First-principles data

We ran PBEsol+D3(BJ) on BeCdZnTe3 (P3m1) and found that its CBM effective mass is 0.11 m₀. When CdBeSSe (P3m1) is calculated with LDA, the CBM effective mass is 0.18 m₀. When PbFCl-type BaFBr is calculated with GGA-PBE, the CBM effective mass is 0.55 m₀. When YGaN$_2$ (P$\bar{4}$m2) (-3% (001) biaxial strain, out-of-plane dimension fixed) is calculated with LDA, the CBM effective mass is 0.25 m₀. When MgZnTe2 (P-4m2) (+1% biaxial strain in the (001) plane) is calculated with PBE+D3, the CBM effective mass is 0.12 m₀. When zincblende tin carbide is calculated with vdW-DF-cx, the CBM effective mass is 0.07 m₀. When magnesium thioaluminate (MgAl$_2$S$_4$) (Fd$\bar{3}$m) is calculated with GGA-PBE, the CBM effective mass is 0.39 m₀. When Ga$_2$BP$_3$ (P3m1) is calculated with r²SCAN (remark: doubtful), the CBM effective mass is 0.25 m₀. When Ga$_2$AlAs$_3$ (I$\bar{4}$m2) (+2.25% [100] uniaxial strain) is calculated with r²SCAN, the CBM effective mass is 0.08 m₀. We ran WC on cubic strontium fluoride (-0.75% (110) biaxial strain) and found that its CBM effective mass is 0.51 m₀. When BGaP2 (R3m) is calculated with GGA-PBEsol, the CBM effective mass is 0.31 m₀. We ran GGA-PBEsol on HfSn$_3$O$_8$ (Immm) and found that its CBM effective mass is 0.26 m₀. We ran r²SCAN on MgZn$_2$S$_2$Te (P3m1) (at the lattice parameters of CdZn$_2$S$_2$Te) and found that its CBM effective mass is 0.19 m₀. We ran LDA on rock-salt CaO (Fm-3m) and found that its CBM effective mass is 0.55 m₀. Measurements on CaO (phase not stated) find an electron mass of 0.68 m_e (700 to 800 K, polaron, Hall mobility). When InB3N4 (P-43m) is calculated with GFN1-xTB (tight binding), the CBM effective mass is 0.65 m₀. We ran GGA-PBEsol on antifluorite sodium oxide and found that its CBM effective mass is 0.32 m₀. We ran optB88-vdW on 3C-silicon carbide (F$\bar{4}$3m) (-0.8% [110] uniaxial strain) and found that its CBM effective mass is 0.30 m₀. When unstrained SiC (3C, F-43m) is measured, the electron mass is 0.32 m_e (conductivity). When KCdP (P4/nmm) is calculated with LDA, the CBM effective mass is 0.11 m₀. We ran GGA-PBE on B3 zinc oxide (under 6 GPa) and found that its CBM effective mass is 0.14 m₀. In the lab, ZnO (wurtzite, P63mc) at ambient pressure shows an electron mass of 0.28 m_e (isotropic). When HfNiGe (F-43m) (-1.2% biaxial strain in the (001) plane) is calculated with GGA-PBEsol (remark: doubtful), the CBM effective mass is 0.62 m₀. When antifluorite lithium telluride (+2.4% [111] uniaxial strain) is calculated with GLLB-SC, the CBM effective mass is 0.37 m₀. When hexagonal sodium antimonide (P6$_3$/mmc) is calculated with LDA, the CBM effective mass is 0.07 m₀. We ran GGA-PBEsol on GaAlN$_2$ (R3m) (-1.6% (0001) biaxial strain) and found that its CBM effective mass is 0.23 m₀. We ran WC on Mg2SiO4 (Fd-3m) (+0.8% uniaxial strain along [001]) and found that its CBM effective mass is 0.38 m₀. When rutile tin dioxide (P4$_2$/mnm) is calculated with GGA-PBE, the CBM effective mass is 0.18 m₀. Experiment gives it an electron mass of 0.3 m_e (density-of-states). We ran rSCAN on HfSiC$_2$ (R3m) (+2% [0001] uniaxial strain, lateral dimensions fixed) (remark: doubtful) and found that its CBM effective mass is 0.62 m₀. We ran PBE+D3 on zincblende aluminum phosphide (+0.5% (001) biaxial strain) (remark: doubtful: the result may have an error that comes from the set-up or the analysis) and found that its CBM effective mass is 0.34 m₀. When ZnInGaSe$_4$ (I$\bar{4}$) is calculated with mBJ, the CBM effective mass is 0.20 m₀. When rocksalt strontium sulfide (-1.2% [111] uniaxial strain) is calculated with optB88-vdW, the CBM effective mass is 0.45 m₀. When perovskite KMgF3 (Pm-3m) is calculated with GGA-PBE, the CBM effective mass is 0.52 m₀. When PbZnS2 (P-4m2) is calculated with BLYP, the CBM effective mass is 0.37 m₀. When zincblende cadmium telluride (F$\bar{4}$3m) (+0.5% (001) biaxial strain) is calculated with RPBE, the CBM effective mass is 0.07 m₀. In the lab, unstrained CdTe (F-43m) shows an electron mass of 0.11 m_e (298 K).